| formula | case | theory | remark | result |
|---|---|---|---|---|
| a 5-atom Mo cluster on bare θ-TaN(0001), ending in Ta | lowest form found, unreacted with the surface | GGA-PBEsol | the same calculation in r2SCAN+rVV10 missed its lab check | binding energy per atom relative to isolated adatoms (positive = bound) 0.54 eV; ΔE for detaching one adatom to infinite separation on the surface 0.44 eV; energy per atom above the bulk-metal reference 0.68 eV; mean adsorption energy per atom relative to free atoms (positive = exothermic) 6.44 eV; fragmentation energy into adsorbed clusters of 3 and 2 atoms 0.52 eV |
| Sb_4 cluster on the clean TiN(100) surface | lowest-energy isomer identified, without surface reaction | r²SCAN+rVV10 | this method missed its lab check | binding energy per atom relative to isolated adatoms (positive = bound) 0.25 eV; ΔE for detaching one adatom to infinite separation on the surface 0.58 eV; mean adsorption energy per atom relative to free atoms (positive = exothermic) 2.93 eV; fragmentation energy into adsorbed clusters of 2 and 2 atoms 1.57 eV |
| Ta5 cluster adsorbed on monolayer WS2 | lowest-energy isomer identified, without surface reaction | GGA-PBEsol | the same calculation in r2SCAN+rVV10 missed its lab check | binding energy per atom relative to isolated adatoms (positive = bound) 3.26 eV; energy per atom above the bulk-metal reference 2.89 eV; mean adsorption energy per atom relative to free atoms (positive = exothermic) 6.05 eV |
| a 6-atom Mo cluster on bare TaC(100) | lowest form found, unreacted with the surface | r²SCAN+rVV10 | this method missed its lab check; a larger cell may hold a lower, longer shape | binding energy per atom relative to isolated adatoms (positive = bound) 1.66 eV; ΔE for detaching one adatom to infinite separation on the surface 2.23 eV; energy per atom above the bulk-metal reference 1.32 eV; mean adsorption energy per atom relative to free atoms (positive = exothermic) 4.66 eV; fragmentation energy into adsorbed clusters of 4 and 2 atoms 1.73 eV; fragmentation energy into adsorbed clusters of 3 and 3 atoms 3.02 eV |
| Ag_3 cluster on the clean AlN(10-10) surface | lowest-energy isomer identified, without surface reaction | r²SCAN+rVV10 | this method missed its lab check | binding energy per atom relative to isolated adatoms (positive = bound) 0.59 eV; ΔE for detaching one adatom to infinite separation on the surface 0.58 eV; energy per atom above the bulk-metal reference 0.91 eV; mean adsorption energy per atom relative to free atoms (positive = exothermic) 2.27 eV |
| W_n cluster (n = 4) on a clean wurtzite ZnO(10-10) slab | lowest-energy isomer identified, without surface reaction | r²SCAN+rVV10 | this method missed its lab check; rests on an intact structure that is metastable against reacting with the surface | binding energy per atom relative to isolated adatoms (positive = bound) 2.44 eV; ΔE for detaching one adatom to infinite separation on the surface 3.42 eV; energy per atom above the bulk-metal reference 3.18 eV; mean adsorption energy per atom relative to free atoms (positive = exothermic) 5.17 eV; fragmentation energy into adsorbed clusters of 2 and 2 atoms 3.10 eV |
| 4-atom Ta cluster on the Mo(110) surface | lowest-energy isomer identified, without surface reaction | RPBE | the same calculation in r2SCAN+rVV10 missed its lab check | binding energy per atom relative to isolated adatoms (positive = bound) 0.58 eV; ΔE for detaching one adatom to infinite separation on the surface 1.01 eV; energy per atom above the bulk-metal reference 0.48 eV; mean adsorption energy per atom relative to free atoms (positive = exothermic) 7.00 eV; fragmentation energy into adsorbed clusters of 2 and 2 atoms 1.27 eV |
| Ta_5 cluster on α-cristobalite SiO2(101) with 4.9 single silanols per nm² | lowest-energy isomer identified, without surface reaction | r²SCAN+rVV10 | this method missed its lab check; may include a change of the surface itself; rests on an intact structure that is metastable against reacting with the surface; the program warned about an electronic state | binding energy per atom relative to isolated adatoms (positive = bound) 3.82 eV; ΔE for detaching one adatom to infinite separation on the surface 5.55 eV; energy per atom above the bulk-metal reference 3.26 eV; mean adsorption energy per atom relative to free atoms (positive = exothermic) 5.04 eV; fragmentation energy into adsorbed clusters of 3 and 2 atoms 6.62 eV |
| Cu_5 cluster on the clean NiAl(110) surface | lowest-energy isomer identified, without surface reaction | r²SCAN+rVV10 | this method missed its lab check | binding energy per atom relative to isolated adatoms (positive = bound) 0.20 eV; ΔE for detaching one adatom to infinite separation on the surface 0.38 eV; energy per atom above the bulk-metal reference 0.47 eV; mean adsorption energy per atom relative to free atoms (positive = exothermic) 3.66 eV; fragmentation energy into adsorbed clusters of 3 and 2 atoms 0.56 eV |
| Co_3 cluster on the clean MgO(100) surface | lowest-energy isomer identified, without surface reaction | r²SCAN+rVV10 | this method missed its lab check | binding energy per atom relative to isolated adatoms (positive = bound) 0.76 eV; ΔE for detaching one adatom to infinite separation on the surface 1.37 eV; mean adsorption energy per atom relative to free atoms (positive = exothermic) 2.36 eV |
| 3-atom Ru cluster on Ru(0001), with a quarter layer of O in hcp hollows (2×2) | lowest-energy motif found, surface reactions not excluded | GGA-PBEsol | the same calculation in r2SCAN+rVV10 missed its lab check; it reacts with the surface, and a lower structure may well be missing | binding energy per atom relative to isolated adatoms (positive = bound) 1.49 eV; energy per atom above the bulk-metal reference 1.18 eV; mean adsorption energy per atom relative to free atoms (positive = exothermic) 6.59 eV |
| W_2 cluster adsorbed on W(110) | lowest-energy isomer identified, without surface reaction | RPBE | the same calculation in r2SCAN+rVV10 missed its lab check | binding energy per atom relative to isolated adatoms (positive = bound) 0.10 eV; ΔE for detaching one adatom to infinite separation on the surface 0.20 eV; energy per atom above the bulk-metal reference 1.12 eV; mean adsorption energy per atom relative to free atoms (positive = exothermic) 6.53 eV |